Q: What does DFT-PBEsol give for the band of the antisymmetric C-H stretch of CH2 bonded to C and N (the higher in wavenumber of 2 such; one mode per cell) at the reacting site before the step O-H* + (O)2Hf(NEtMe)2* → (O)3Hf(NEtMe)* + HNEtMe (earlier: Hf(NEtMe)4 binds at O-H and loses NEtMe as HNEtMe, then the grafted group loses NEtMe as HNEtMe to another O-H) on amorphous SiO2 with 4.1 OH per nm² (1.5 nm² cell) (remark: one small patch, and a learned potential made the glass)?
A: The avg. bond length (stretching bonds) is 1.107 Å.